Simulation summary

Task: estimate the r2SCAN+rVV10 result for PdYAs in #62.
Answer: bulk modulus B$_0$ 120 GPa

Q: What does the learned potential PET-MAD, at its own relaxed structure and not DFT's give for SrGeN2 in Pna21?
A: The V$_0$ (MLIP-relaxed structure) is 14.77 Å³ per atom, the formation energy ΔE$_f$ with structures relaxed and evaluated by a machine-learned interatomic potential is -0.692 eV/atom and the ML-potential decomposition energy (negative if stable, all structures relaxed with the same potential) is 51 meV atom⁻¹.

Task: estimate the r²SCAN result for Mg3CoU2Ru3SbO20 in Cmm2.
Answer: volume per atom 11.2 Å³ per atom

Task: estimate the r²SCAN result for GeMoO4 in Amm2.
Answer: volume per atom 11.5 Å³ per atom

Q: What does r2SCAN+DMFT at 600 K with a fixed double counting give for RuFeMgSi in #216 (double counting: fixed, bands: r2scan, kelvin: 600)?
A: The proportion of states on the magnetic ions at the poorer edge of the DMFT band gap, defined as 0 if the gap is absent or set by a broad band is 0.00 %.

Q: What does r2SCAN+rVV10 give for the (105) surface of Cr4Pd in I4/mmm?
A: The WF is 4.59 eV.

Task: estimate the r²SCAN result for K$_3$NaSeSCO$_3$ in #143.
Answer: bulk modulus B$_0$ 21 GPa

Q: What does r²SCAN give for GaAuCd$_2$S$_4$ in #121?
A: The ρ$_{calc}$ is 5.55 g cm⁻³, the formation energy ΔE$_{cp}$ relative to the most competing phases is 68 meV atom⁻¹ and the cohesive energy per atom is 3.15 eV/atom.

Task: estimate the r²SCAN result for Ag$_2$Sr$_2$O$_3$ in #2.
Answer: total magnetic moment per atom 0.00 μ_B/atom

Q: What does r²SCAN give for AlMn$_9$Nb$_3$Sc$_2$ in #5?
A: The total magnetic moment per atom is 0.00 μ_B/atom.

Task: estimate the r2SCAN+rVV10 result for TaHfPd$_2$Se$_6$ in #164.
Answer: volume per atom 21.7 Å³ per atom

Task: estimate the r2SCAN+rVV10 result for Nb2VS4 in Pbcm.
Answer: bulk modulus B$_0$ 107 GPa

Task: estimate the r2SCAN+rVV10 result for Ba$_2$Sb in #139.
Answer: ρ$_{calc}$ 4.70 g cm⁻³, formation energy ΔE$_{cp}$ relative to the most competing phases 62 meV atom⁻¹, cohesive energy per atom 3.48 eV/atom and DOS at E$_F$ 0.34 per eV per atom
Measurements on it find a density of 5.23 g/cm³ (La2Sb type, X-ray diffraction).

Task: estimate the HSE06 result for OsSb$_2$O$_6$ in #15.
Answer: calculated band gap 1.53 eV

Q: What does r²SCAN give for a TcNb$_2$(112) slab in #139?
A: The surface energy γ is 2.90 J/m2.

Q: What does PBEsol+DMFT at 600 K with a fixed double counting, paramagnetic give for MnNbB$_2$ in #62?
A: The E$_g$ (DMFT, paramagnetic) is 0.0 eV, the DMFT mass enhancement is 1.65, the γ per formula unit (DMFT) is 10.3 mJ/(mol K²), the largest DMFT instantaneous local moment m$_{inst}$ along the spin quantisation axis is 2.06 Bohr magnetons and the largest long-time local moment (z component, paramagnetic DMFT) is 0.74 Bohr magnetons.

Q: What does r²SCAN give for In$_2$GdO$_4$ in #166?
A: The site magnetic moment (max.) is 6.86 Bohr magnetons, the μ_0M_s is 0.00 T and the energy gain of the FM state over the most stable alternative spin configuration is -5 meV per magnetic atom.

Task: estimate the r2SCAN+rVV10 result for a PdNi$_4$(121) slab in #87.
Answer: WF 4.89 eV

Q: What does r²SCAN give for CuZr$_2$Ge$_2$ in #12?
A: The calculated band gap is 0.00 eV.

Q: What does r²SCAN give for a MgNaP(001) slab in #129?
A: The ionization potential (IP) is 3.04 eV.

Task: estimate the r²SCAN result for Li2GeIrO6 in R3.
Answer: volume per atom 9.3 Å³ per atom

Task: estimate the r2SCAN+rVV10 result for AlLaSiS$_5$ in #14.
Answer: ρ$_{calc}$ 3.42 g cm⁻³, formation energy ΔE$_{cp}$ relative to the most competing phases 23 meV atom⁻¹ and cohesive energy per atom 5.01 eV/atom

Task: estimate the r2SCAN+U result for the (310) surface of Mn5SiO12 in Cmmm.
Answer: surface energy γ 1.47 J/m2

Q: What does r²SCAN give for CaZn2O3 in Cc?
A: The heat of formation is -2.11 eV/atom.